According to PBEsol, NdS2 (P21/c) has a magnetization M of 1.0 μB per atom.